Calculated properties

Q: What does DFT-r2SCAN give for ordered Nb0.8Ta0.2N [Amm2]?
A: The near-Fermi-level density of states (DOS, window half-width ≈ 0.4 eV) is 0.089 states/eV per atom.

Q: What does PBE+D3(BJ) give for Si2GeC [P1]?
A: The near-Fermi-level density of states (DOS, window half-width ≈ 0.4 eV) is 0.081 states/eV per atom.

Task: estimate the DFT-PBE result for a neutral Mo-on-Cu antisite defect (MoCu) (6-fold site) in MoSnCu2S6 [R3] (supercell of 30 atoms).
Answer: near-Fermi-level density of states (DOS, window half-width ≈ 0.4 eV) 0.453 states/eV per atom

Q: What does DFT-PBEsol give for PbPdCa [P-62m]?
A: The near-Fermi-level density of states (DOS, window half-width ≈ 0.4 eV) is 0.441 states/eV per atom.

Task: estimate the DFT-PBE result for Ge substituting for Sn (6-fold site) in Co3Sn2S2 [R-3m] (1 in 8).
Answer: near-Fermi-level density of states (DOS, window half-width ≈ 0.4 eV) 0.550 states/eV per atom, spin polarisation near the Fermi level 14.76 %, total spin moment ms of the cell 2.397 μB and largest on-site spin moment 0.213 μB

Q: What does DFT (LDA) give for CdO [Fm-3m]?
A: The near-Fermi-level density of states (DOS, window half-width ≈ 0.4 eV) is 0.050 states/eV per atom.

Q: What does DFT-r2SCAN give for MnSe2 [Pa-3] (remark: not the ground state)?
A: The near-Fermi-level density of states (DOS, window half-width ≈ 0.4 eV) is 0.536 states/eV per atom, the spin polarisation near the Fermi level is -7.72 % and the largest on-site spin moment is 3.146 μB.
When MnSe2 (pyrite, Pa-3) is measured, the ordered moment is 5 μB (for Mn).

Task: estimate the DFT-PBE result for IrNi3Si4 [Pm].
Answer: near-Fermi-level density of states (DOS, window half-width ≈ 0.4 eV) 0.298 states/eV per atom

Task: estimate the DFT-r2SCAN result for Cd-site Pb (PbCd) (next to 8 Cd and 2 Sb) in SnCd6Sb [P4/mmm] (16.7% Pb-doped) (remark: doubtful).
Answer: near-Fermi-level density of states (DOS, window half-width ≈ 0.4 eV) 0.427 states/eV per atom

Task: estimate the r2SCAN+SOC result for Si-site As (As(Si)) (next to 2 Ge, 3 Si, 2 V and 3 W) in W2VGe3Si3 [Cm] (1/9 substitution).
Answer: near-Fermi-level density of states (DOS, window half-width ≈ 0.4 eV) 0.256 states/eV per atom

Task: estimate the DFT-PBEsol result for the neutral B vacancy (VB) (site 1 of 3) in Al2FeB6 [C2/m] (supercell of 27 atoms).
Answer: near-Fermi-level density of states (DOS, window half-width ≈ 0.4 eV) 0.306 states/eV per atom, spin polarisation near the Fermi level -11.28 %, total spin moment ms of the cell 5.295 μB and largest on-site spin moment 1.803 μB

Task: estimate the DFT-PBEsol result for neutral C in an interstitial position (C(i)) in ordered Hf0.75Zr0.25N [Cm] (supercell of 40 atoms).
Answer: near-Fermi-level density of states (DOS, window half-width ≈ 0.4 eV) 0.246 states/eV per atom

Task: estimate the DFT-PBEsol result for a neutral Rh interstitial (Rh(i)) in metallic rhodium (Rh) (supercell of 27 atoms).
Answer: near-Fermi-level density of states (DOS, window half-width ≈ 0.4 eV) 1.281 states/eV per atom

Task: estimate the DFT-r2SCAN result for ordered PtCoGa1.5Al1.5 [Pm].
Answer: near-Fermi-level density of states (DOS, window half-width ≈ 0.4 eV) 0.475 states/eV per atom

Task: estimate the DFT-PBEsol result for S substituting for C in TiTaC2 [R-3m] (7.14% S).
Answer: near-Fermi-level density of states (DOS, window half-width ≈ 0.4 eV) 0.309 states/eV per atom

Q: What does rev-vdW-DF2 give for Ge-site Ga (GaGe) in GePbCSn [R3m] (14.3% Ga-doped)?
A: The near-Fermi-level density of states (DOS, window half-width ≈ 0.4 eV) is 0.241 states/eV per atom.

Task: estimate the PBE+D3 result for Ge-site P (PGe) (3-fold site) in ordered Sn0.25Si1.25Ge0.5C [P3m1] (12.5% P-doped).
Answer: near-Fermi-level density of states (DOS, window half-width ≈ 0.4 eV) 0.183 states/eV per atom

Q: What does DFT-PBEsol give for BiAu2Ag3 [R32]?
A: The near-Fermi-level density of states (DOS, window half-width ≈ 0.4 eV) is 0.312 states/eV per atom.

Q: What does DFT-r2SCAN give for molybdenum tetraboride (MoB4) [Immm]?
A: The near-Fermi-level density of states (DOS, window half-width ≈ 0.4 eV) is 0.099 states/eV per atom.

Task: estimate the PW91 result for a neutral Mn vacancy in CrMnO4 [Cmmm] (24-atom cell).
Answer: near-Fermi-level density of states (DOS, window half-width ≈ 0.4 eV) 0.343 states/eV per atom, spin polarisation near the Fermi level -32.83 %, total spin moment ms of the cell 4.383 μB and largest on-site spin moment 2.479 μB

Q: What does optB88-vdW give for VZrN2 [P-3m1] ((0001) biaxial strain ε∥ = -4.5%, ordered-cell indexing)?
A: The near-Fermi-level density of states (DOS, window half-width ≈ 0.4 eV) is 0.549 states/eV per atom.

Task: estimate the DFT-PBEsol result for Co-site Ni (NiCo) (6-fold site) in pentlandite nonacobalt octasulfide (1/18 substitution).
Answer: near-Fermi-level density of states (DOS, window half-width ≈ 0.4 eV) 0.436 states/eV per atom

Q: What does DFT-PBE give for the neutral Hf vacancy (VHf) (site 3 of 4) in ZrHf2Mg [Pmm2] (supercell of 24 atoms)?
A: The near-Fermi-level density of states (DOS, window half-width ≈ 0.4 eV) is 1.078 states/eV per atom.

Task: estimate the DFT-PBE result for Co9Ta2Ti [Cmmm].
Answer: near-Fermi-level density of states (DOS, window half-width ≈ 0.4 eV) 1.192 states/eV per atom